Compound & Space group & Functional & Remark & Result \\
\hline
orthorhombic MgBeC4 & Cmmm & PBEsol & - & calculated band gap 1.9 eV \\
orthorhombic La2Co2Al & Immm & HSE06 & without LO-TO splitting & top optical phonon 305 cm⁻¹ \\